MgCrV(PO4)2(OH)2 (P-1) | r²SCAN+U | bulk modulus: 114 GPa
D03 Ta3W (Fm-3m) | Eliashberg theory (on r²SCAN's linear response, with PBEsol's spin-orbit correction) | Sommerfeld coefficient γ in r2SCAN, with any correction for spin-orbit coupling: 15.63 mJ/(mol K²) | superconducting temperature by anisotropic Eliashberg theory in r2SCAN, with any correction for spin-orbit coupling: 3.1 K | electron-phonon coupling λ in r2SCAN, with any correction for spin-orbit coupling: 0.64 | superconducting temperature by isotropic Eliashberg theory in r2SCAN, with any correction for spin-orbit coupling: 3.0 K | spread of the superconducting gap over the Fermi surface in r2SCAN, with any correction for spin-orbit coupling: 28 % | London penetration depth without defects in r2SCAN, with any correction for spin-orbit coupling: 31 nm
OsTaSb (F-43m, no. 216) | DFT (r2SCAN) | density: 13.78 g/cm³ | energy above competing phases: -78 meV/atom | cohesive energy: 6.49 eV/atom
Y2TeS2 (Pnma, no. 62) | hybrid DFT (HSE06) | volume: 24.1 Å³/atom
ZnInAsSe (R3m) | DFT (r2SCAN) | lattice thermal conductivity along a at 300 K by the Boltzmann equation in r2SCAN: 8.97 W/(m K) | lattice thermal conductivity along b at 300 K by the Boltzmann equation in r2SCAN: 8.97 W/(m K) | lattice thermal conductivity along c at 300 K by the Boltzmann equation in r2SCAN: 9.19 W/(m K) | free path beyond which half of the heat is carried at 300 K by the Boltzmann equation in r2SCAN: 100.6 nm | mean lattice thermal conductivity with one isotope of each element at 300 K by the Boltzmann equation in r2SCAN: 9.15 W/(m K) | share of the heat-carrying phonons' scattering that is by four-phonon collisions at 300 K by the Boltzmann equation in r2SCAN: 14.2 %
Nb2N (P-3m1, no. 164) | linear response in r²SCAN | electron-phonon coupling λ: 0.56
Cu4HfTe4 (I-42m) | HSEsol | net moment: 0.00 μB/atom
Ag2PdY (I4/mmm, no. 139) | Meep, on r²SCAN | wire grid's extinction ratio at 365 nm: 28.1 dB | wire grid's transmittance at 365 nm: 66 %